First-principles data

MACE-MPA-0 (machine-learned potential) run on ScPtSn2 intermetallic in P4/mmm finished: lowest zone-center optical phonon frequency (negative if imaginary) = -27.80 cm-1
DFT (PBE) run on AuAgCd2 intermetallic in Fm-3m, in the AuAgZn2 lattice finished: lowest zone-center optical phonon frequency (negative if imaginary) = 131.0 cm-1
DFT (PBE) run on SiSSe, sheet, in the GeSSe lattice finished: lowest zone-center optical phonon frequency (negative if imaginary) = 161.1 cm-1
DFT (PBEsol) run on niobium phosphide (NbP) in I4_1md, (001)-plane biaxial strain: -2% finished: lowest zone-center optical phonon frequency (negative if imaginary) = 186.8 cm-1
rVV10 run on WMoSe2Te2 in P3m1, +1.5% biaxial strain in the (0001) plane finished: lowest zone-center optical phonon frequency (negative if imaginary) = 14.00 cm-1
DFT (PBE) run on Al2BN3, sheet, +2% in-plane biaxial strain finished: lowest zone-center optical phonon frequency (negative if imaginary) = 214.0 cm-1
DFT (r2SCAN) run on ordered InSe0.25S0.75 in Pm (remark: doubtful: it relaxed to a cell whose proportions differ from the given one's by over 8%) finished: lowest zone-center optical phonon frequency (negative if imaginary) = 40.68 cm-1
MACE-MPA-0 (machine-learned potential) run on titanium gold carbide (Ti3AuC) in Pm-3m, in the Ti3TlC lattice finished: lowest zone-center optical phonon frequency (negative if imaginary) = 56.42 cm-1
MACE-MPA-0 (machine-learned potential) run on cesium gold indium chloride (Cs2AuInCl6) in Pmn2_1 finished: lowest zone-center optical phonon frequency (negative if imaginary) = -66.21 cm-1
r2SCAN+D4 run on CsCaH3 in Pm-3m, -1% biaxial strain in the (111) plane finished: lowest zone-center optical phonon frequency (negative if imaginary) = 116.2 cm-1, one-third of the trace of the high-frequency dielectric tensor = 3.265, mean long-wavelength refractive index = 1.807, birefringence (n_e − n_o) = 0.000
DFT (PBE) run on SbInS2 in P-6m2 finished: lowest zone-center optical phonon frequency (negative if imaginary) = -50.74 cm-1
DFT (PBEsol) run on Hg3SSe2 in I-4m2 finished: lowest zone-center optical phonon frequency (negative if imaginary) = 19.77 cm-1
DFT (PBEsol) run on silver lithium sulfide (AgLiS) in Cmcm finished: lowest zone-center optical phonon frequency (negative if imaginary) = 27.27 cm-1
MACE-MPA-0 (machine-learned potential) run on PbZrO2Se in P4/mmm, 2.5 GPa finished: lowest zone-center optical phonon frequency (negative if imaginary) = -144.9 cm-1
SevenNet-l3i5+D3(BJ) (machine-learned potential) run on CsLiTaNbO6 in R3m finished: lowest zone-center optical phonon frequency (negative if imaginary) = 93.25 cm-1
PET-MAD-S 1.6 (machine-learned potential) run on vanadium molybdenum sulfide (VMoS5) in I4mm finished: lowest zone-center optical phonon frequency (negative if imaginary) = -71.29 cm-1
DFT (PBE) run on HfTaSe4, sheet, -1.5% biaxial strain in its plane finished: lowest zone-center optical phonon frequency (negative if imaginary) = 66.22 cm-1
DFT (r2SCAN) run on Au2Pb intermetallic in Fd-3m, (001)-plane biaxial strain: +0.8% finished: lowest zone-center optical phonon frequency (negative if imaginary) = -28.07 cm-1
DFT (PBEsol) run on Mg2SnGeO6 in R3, 8 GPa finished: lowest zone-center optical phonon frequency (negative if imaginary) = 176.3 cm-1
DFT (PBE) run on titanium hafnium silicide (TiHfSi) in P6_3/mmc finished: lowest zone-center optical phonon frequency (negative if imaginary) = 110.1 cm-1
DFT (PBE) run on B20 RhSi in P2_13 finished: lowest zone-center optical phonon frequency (negative if imaginary) = 101.5 cm-1
MACE-MPA-0 (machine-learned potential) run on CuIr2P2I2 in F-43m finished: lowest zone-center optical phonon frequency (negative if imaginary) = -26.38 cm-1
DFT (LDA) run on Bi2Pd intermetallic in I4/mmm, uniaxial [110] strain of -3.6%, laterally clamped finished: lowest zone-center optical phonon frequency (negative if imaginary) = 40.61 cm-1
DFT (LDA) run on CuAu-I ordered In0.5Ga0.5As finished: lowest zone-center optical phonon frequency (negative if imaginary) = 60.73 cm-1